Calculated properties

Formula  Symmetry  System  Method  Remark  Result  lab value
Al<sub>3</sub>PAs<sub>2</sub>  I-4m2  P = 1 GPa  PBEsol  -  lowest optical phonon at the zone centre (negative if imaginary) 86.76 cm⁻¹; mean lattice thermal conductivity at 300 K 44.84 W/(m K); lattice thermal conductivity across the c axis at 300 K 48.55 W/(m K); mean lattice thermal conductivity at 300 K with a single isotope of each element 44.84 W/(m K)  -
Si<sub>5</sub>GeSn<sub>4</sub>  I-4m2  P = 2 GPa  PBEsol  -  lowest optical phonon at the zone centre (negative if imaginary) 52.30 cm⁻¹  -
Ga<sub>3</sub>BNP<sub>3</sub>  Cm  lattice parameters set to Ga<sub>3</sub>BNAs<sub>3</sub> values  PBEsol  -  lowest optical phonon at the zone centre (negative if imaginary) 85.28 cm⁻¹  -
Y<sub>2</sub>S<sub>3</sub>  C2/m  -  PBEsol  -  lowest optical phonon at the zone centre (negative if imaginary) 87.65 cm⁻¹  -
Pt<sub>3</sub>Ni  Pm-3m  lattice parameters set to TaPt<sub>3</sub> values  HSE06  doubtful  lowest optical phonon at the zone centre (negative if imaginary) 96.76 cm⁻¹  -
AlGaZn<sub>2</sub>  C2/m  P = 12 GPa  PBEsol  -  lowest optical phonon at the zone centre (negative if imaginary) 89.95 cm⁻¹  -
Pt<sub>3</sub>HfS<sub>6</sub>Se<sub>2</sub>  P3m1  -  MACE-MPA-0+D3(BJ) (machine-learned potential)  -  lowest optical phonon at the zone centre (negative if imaginary) 19.29 cm⁻¹  -
In<sub>6</sub>P<sub>3</sub>NSb<sub>2</sub>  P3m1  -  PBEsol  -  lowest optical phonon at the zone centre (negative if imaginary) 23.33 cm⁻¹  -
HgCd<sub>5</sub>Te<sub>6</sub>  P3m1  -  PBEsol  -  lowest optical phonon at the zone centre (negative if imaginary) 16.64 cm⁻¹; mean lattice thermal conductivity at 300 K 2.422 W/(m K); lattice thermal conductivity across the c axis at 300 K 2.553 W/(m K); mean lattice thermal conductivity at 300 K with a single isotope of each element 2.450 W/(m K)  -
Zn<sub>4</sub>MgSe<sub>5</sub>  R3m  -  PBEsol  -  lowest optical phonon at the zone centre (negative if imaginary) 30.46 cm⁻¹; mean lattice thermal conductivity at 300 K 11.83 W/(m K); lattice thermal conductivity across the c axis at 300 K 13.09 W/(m K); mean lattice thermal conductivity at 300 K with a single isotope of each element 12.37 W/(m K); mean electronic relative permittivity 6.845; long-wavelength refractive index (mean over directions) 2.616  -
InCuTi  P6<sub>3</sub>/mmc  -  HSEsol  -  lowest optical phonon at the zone centre (negative if imaginary) 77.14 cm⁻¹  -
MgGaAl  I4mm  -  PET-MAD-S 1.6 (machine-learned potential)  -  lowest optical phonon at the zone centre (negative if imaginary) 106.4 cm⁻¹  -
Sn<sub>2</sub>Zr  I4/mcm  lattice parameters set to NbSn<sub>2</sub> values  PET-MAD-S 1.6 (machine-learned potential)  -  lowest optical phonon at the zone centre (negative if imaginary) 61.25 cm⁻¹  -
HfNb2V3N6  P312  -  PBEsol  -  lowest optical phonon at the zone centre (negative if imaginary) 151.3 cm⁻¹  -
KMg4P3  R-3m  -  PBEsol+D3  -  lowest optical phonon at the zone centre (negative if imaginary) 96.86 cm⁻¹  -
Zr2Fe2Al  Immm  -3% uniaxial strain along [100]  PBEsol  -  lowest optical phonon at the zone centre (negative if imaginary) 139.9 cm⁻¹  -
InZn<sub>2</sub>Ca  Fm-3m  -  PBEsol  -  lowest optical phonon at the zone centre (negative if imaginary) 114.0 cm⁻¹; electron-phonon coupling constant λ 0.365; electrons' mean free path at 300 K 13.16 nm  -
CdI2-type NiO<sub>2</sub>  -  -1.6% [1-100] uniaxial strain  LDA  doubtful: it relaxed to a cell whose proportions differ from the given one's by over 8%  lowest optical phonon at the zone centre (negative if imaginary) 511.0 cm⁻¹  -
Bi<sub>2</sub>BaB<sub>2</sub>O<sub>7</sub>  R32  -  r2SCAN  -  lowest optical phonon at the zone centre (negative if imaginary) -41.56 cm⁻¹; mean electronic relative permittivity 4.036; long-wavelength refractive index (mean over directions) 2.009; birefringence (extraordinary less ordinary index) -0.258  -
Sn<sub>3</sub>Rh<sub>4</sub>Nb<sub>4</sub>Sb  P-43m  -  PET-OMat-S (machine-learned potential)  -  lowest optical phonon at the zone centre (negative if imaginary) 94.69 cm⁻¹  -
Ni<sub>2</sub>LaGe<sub>2</sub>  I4/mmm  -  PBEsol  -  lowest optical phonon at the zone centre (negative if imaginary) 20.83 cm⁻¹  -
Au<sub>2</sub>N<sub>2</sub>C<sub>2</sub>SO  Pm  +3% (001) biaxial strain, out-of-plane dimension fixed  HSE06+D3  -  lowest optical phonon at the zone centre (negative if imaginary) 33.46 cm⁻¹  -
SnSc<sub>2</sub>SiO<sub>7</sub>  Cm  lattice parameters set to Sc<sub>2</sub>SnGeO<sub>7</sub> values  r2SCAN  -  lowest optical phonon at the zone centre (negative if imaginary) 78.59 cm⁻¹; mean electronic relative permittivity 3.483; long-wavelength refractive index (mean over directions) 1.866  -
Ni<sub>5</sub>Ta  Cmmm  lattice parameters set to VNi<sub>5</sub> values  MACE-MPA-0 (machine-learned potential)  -  lowest optical phonon at the zone centre (negative if imaginary) 143.7 cm⁻¹  -
FeSr<sub>2</sub>O<sub>2</sub>F<sub>2</sub>  I4/mmm  -  PBEsol  -  lowest optical phonon at the zone centre (negative if imaginary) 119.4 cm⁻¹  -
CuHfSi<sub>2</sub>  P4/nmm  +2.4% (001) biaxial strain, out-of-plane dimension fixed  HSE06  -  lowest optical phonon at the zone centre (negative if imaginary) 100.6 cm⁻¹  -
NiMo<sub>3</sub>  Pm-3n  -  EAM (force field)  -  lowest optical phonon at the zone centre (negative if imaginary) 142.5 cm⁻¹  -
cubic ZnS  -  -1% [001] uniaxial strain  PBEsol+U+D3(BJ)-ATM  -  lowest optical phonon at the zone centre (negative if imaginary) 294.9 cm⁻¹; mean electronic relative permittivity 5.835; long-wavelength refractive index (mean over directions) 2.416; birefringence (extraordinary less ordinary index) -0.011  unstrained ZnS (cubic, F-43m): refractive index 2.36 (polycrystal, at 600 nm, CVD, hot isostatically pressed, multispectral grade); unstrained ZnS (wurtzite, P63mc): size of the birefringence 0.02; unstrained ZnS (zincblende, F-43m): electronic permittivity 5.07
ZnBe<sub>3</sub>Se<sub>4</sub>  P-43m  P = 2.5 GPa  PET-OMat-S (machine-learned potential)  -  lowest optical phonon at the zone centre (negative if imaginary) 97.25 cm⁻¹  -
Pb<sub>2</sub>MgSe<sub>3</sub>  P-3m1  -  SevenNet-l3i5 (machine-learned potential)  -  lowest optical phonon at the zone centre (negative if imaginary) 39.51 cm⁻¹  -
CdZnHgMgTe<sub>4</sub>  Cm  (010)-plane biaxial strain: -3%  SevenNet-l3i5 (machine-learned potential)  -  lowest optical phonon at the zone centre (negative if imaginary) 20.14 cm⁻¹  -
SnOs<sub>2</sub>Ti  Fm-3m  lattice parameters set to TiOs<sub>2</sub>Ge values  r2SCAN  -  lowest optical phonon at the zone centre (negative if imaginary) 214.0 cm⁻¹  -